4H-SiC, pair made of a phosphorus-on-silicon substitution and a vanadium-on-silicon substitution, 4H polytype, charge 0, C1 symmetry by r2SCAN => mean distance from P to 3 C neighbours (for the defect's P) 1.805 Å, net spin moment 2 μB